Computed values

Hf5SSe8Te (Cm), sheet, 1 layer / HSE06+D3 / avg. NN distance r_NN 2.637 angstrom / height difference Δz between the highest and lowest atoms 3.446 angstrom / length of lattice vector a 6.496 angstrom / lattice parameter b 18.76 angstrom
(001) AuO surface (C2/c, monoclinic), film thickness 10.2 Å / GGA-PBEsol / specific surface energy 1.1 J/m2
Ta2NbMo3 (P4/mmm, tetragonal), neutral Mo_Ta, 24-atom host supercell, chemical potentials taken from the elemental phases / GGA-PBEsol / energy of formation 0.2 eV
Fe3Pt4Ni2 (C2/m) / OFR2 / magnetization M 1.3 μB per atom